Calculated properties

Within r2SCAN, Y2In2S [R-3m, No. 166] (biaxially strained by +2% in the (0001) plane) is found to have a lattice constant a of 3.815 Å, a lattice constant c of 32.43 Å, a density of 5.356 g/cm³, a mean distance to the nearest neighbour of 2.755 Å, a shortest distance from Y to its first shell of neighbours of 2.720 Å and a longest distance from Y to its first shell of neighbours of 2.720 Å.